crystal; system; functional; remark; log10 of the rate constant of crossing the barrier in s⁻¹ (from the adsorbed state, 25 °C); log10 of the rate constant of crossing the barrier in s⁻¹ (from the adsorbed state, 250 °C); log10 of the rate constant of crossing the barrier in s⁻¹ (from the adsorbed state, 600 °C)
bare α-quartz SiO2(0001) closed by siloxane bridges; "etch step (*O)2SiF2 + HF(g) + HF(g) → (*O)SiF3 + *OH + HF(g) (HF breaking the Si-O back bond, with a second HF as the proton's relay; once the site has reacted with 2 HF), 1.44 nm² supercell"; transition-state theory on HSE06-D3(BJ)//r2SCAN+rVV10 with a CCSD(T) cluster correction; r2SCAN+rVV10 missed its lab check on barriers; -5.3; 1.8; 5.5